Computed values

## a shorted capacitor of polar (Pca21) Hf0.5Zr0.5O2 (111) between Ru(0001) electrodes, 6 cation planes thick, ordered alloy, hcp Ru strained to fit the film, abrupt single-domain model, polarization counted from cubic fluorite, with 1/4 O removed for each outermost cation at its top interface, polarized away from the top interface, at the interface that the polarization points away from
r²SCAN+rVV10 results
remark: not checked against measurements
areal number density of film Hf to electrode Ru contacts: 15.5 per nm²
d$_{min}$(Hf_film–Ru_electrode): 2.88 Å
average Hf(film)–Ru(electrode) contact distance: 3.30 Å